Simulation summary

MnFe (Cmmm)
functional: DFT-r2SCAN
enthalpy of formation: 0.05 eV/atom

Ti3Ag2Ge3 (P1)
functional: DFT-r2SCAN
enthalpy of formation: -0.43 eV/atom

MoGaB (P-3m1)
functional: DFT-r2SCAN
enthalpy of formation: -0.28 eV/atom

Sr2ZnGeS5 (P2_1/c)
functional: DFT-r2SCAN
enthalpy of formation: -1.46 eV/atom